Simulation summary

Q: What does HSE06 on r2SCAN+rVV10 geometries give for monoclinic (P21/c) HfO2 with Y on 6.25% of the cation sites and Nb on 6.25% of the cation sites (clamped to the polar phase's (001) plane at 0% biaxial strain, in its own lowest orientation, one quasi-random Hf28Y2Nb2O64 cell) (remark: not checked against measurements)?
A: The calculated bandgap (counting any defect levels) is 4.66 eV.

Q: What does LAK on r2SCAN geometries give for a Zn atom (bonded to 4 O; 2.58 Å from the defect) at an O vacancy holding two H (charge +2; as one H on metal and a hydroxyl; the missing O was bonded to 1 Ga and 3 Zn; nearest metals Zn at 1.8 Å, Zn at 1.9 Å, Zn at 2.7 Å, Ga at 3.1 Å and In at 3.4 Å) in amorphous InGaZnO4 (remark: such values missed their lab check; a learned potential made the glass)?
A: The electric quadrupole interaction constant C_Q(⁶⁷Zn) is 37.0 MHz.

Task: estimate the ωB97M-V/SMD//B3LYP-D4 result for HCl-mediated Ge–O bond scission in the GeO2 model cluster GeCl3-OGeH3 in water (3 additional explicit water molecules, 1 M preassociated etchant, associative pathway) (remark: this method missed its lab check; the change with temperature is unreliable).
Answer: effective activation Gibbs energy at 80 °C (maximum rise above the lowest preceding minimum, reactants included) 61.5 kJ/mol and lg(k/s⁻¹) per bond from Eyring theory at 80 °C and c(preassociated etchant) = 1 mol/L 3.8

Task: estimate the r2SCAN result for cubic aluminum [Fm-3m] (uniaxial tension along [100] superimposed on a constant hydrostatic tensile stress of 2 GPa, other stress components relaxed, stress and strain relative to the hydrostatic state).
Answer: deformation enthalpy at 15% elongation 82.0 meV atom⁻¹ and deformation enthalpy at 17.5% elongation 106.7 meV atom⁻¹

Q: What does r2SCAN+rVV10 give for the etch step SF6(g) → 3 F (each on 1 Rh) + SF3 (near the surface, with no covalent bond to it), where the SF3 is held as a cation (SF6 breaking its S-F bond) on bare rhodium (111) facet (cell area 0.99 nm²) (remark: r2SCAN+rVV10's magnetism here may be an artefact)?
A: The zero-point energy contribution to the activation energy from the adsorbed state is -0.16 eV, the ZPE correction to the transition-state energy (vs. separated reactants) is -0.16 eV, the zero-point correction to the adsorption energy before reaction is 0 eV and the ZPE(product) − ZPE(separated reactants) is -0.16 eV.

Task: estimate the LDA result for Zn/Sn co-substituted wurtzite AlN with cation-site fractions of 4.17% Zn and 4.17% Sn (fully relaxed, single Al44Zn2Sn2N48 SQS) (remark: not checked against measurements).
Answer: lattice constant a 3.108 Å and unit-cell dimension along the c axis 4.986 Å

Q: What does r2SCAN give for scandium-doped wurtzite AlN (25% of cation sites) ((0001) thin film, in-plane biaxial strain -3%, one Al36Sc12N48 quasirandom supercell, homogeneous ferroelectric switching along the path through the planar h-BN-like configuration) (remark: the same calculation in r2SCAN+rVV10 missed its lab check; real films switch at far lower fields)?
A: The forward-switching intrinsic Ec, from the steepest gradient of the energy–polarization path is 40.9 MV/cm and the homogeneous-switching coercive field from the path's steepest slope, backward is 40.8 MV/cm.

Q: What does r2SCAN+rVV10 give for the etch step HBr(g) → Br (on 1 Hf) + H (on 1 O) (HBr splitting its H-Br bond, starting over Hf and O) on bare amorphous HfO2 (1.19 nm² cell) (remark: one patch of a glass that a learned potential made)?
A: The zero-point correction to the adsorption energy before reaction is 0.05 eV and the ZPE(product) − ZPE(separated reactants) is 0.15 eV.

Q: What does transition-state theory with Eckart tunneling on ωB97M-V//ωB97X-D3(BJ) give for the gas-phase silylation Ru(acac)2(CO)2 + SiH4 → Ru(SiH3)(acac)(CO)2 + Hacac (Hacac: acetylacetone (enol), acac: acetylacetonate) (remark: not checked against measurements; part of the path wasn't followed, so the barrier may be higher)?
A: The log₁₀ reaction probability per collision (100 °C, high-pressure limit) is -17.9, the log₁₀ reaction probability per collision (200 °C, high-pressure limit) is -15.0, the log₁₀ reaction probability per collision (300 °C, high-pressure limit) is -13.1 and the log₁₀ reaction probability per collision (400 °C, high-pressure limit) is -11.7.

Q: What does LAK on r2SCAN geometries give for an O atom (bonded to 3 In at 2.09 to 2.14 Å) in amorphous In-Ga-Zn oxide (In:Ga:Zn = 2:1:1) (defect-free, quenched sample 3) (remark: such values missed their lab check; a learned potential made the glass)?
A: The ¹⁷O quadrupolar coupling constant C_Q is 3.39 MHz.

Q: What does HSE06 ΔSCF on r2SCAN+rVV10 geometries give for a surface Ga atom (bonded to O and 3 N; 1.8 Å below the surface's top heavy atom; one of 12 alike) of OH/H2O-terminated GaN(0001) (3:1, one adsorbate on each top Ga atom) (remark: its lab check passed, but had no case like this; the slab has an unscreened polarization field; the surface is metastable, as it has a lower form; its calibration, in a metal, may not carry over)?
A: The Ga 2p3/2 core ionization energy (vacuum-level reference, calibrated using one measured peak) is 1122.29 eV.

Task: estimate the harmonic transition-state theory on rev-vdW-DF2 result for the transfer of one hydrogen atom from CH3OH* to the surface, leaving CH2OH*, on Mo(110) initially covered with 2.3 Cp rings/nm² (A = 1.75 nm²) (remark: this method missed its lab check on clean surfaces' barriers; any barrier to entering the layer is left out).
Answer: common logarithm of the reaction probability per surface collision from the gas phase at 300 °C, layer blocking not included -3.2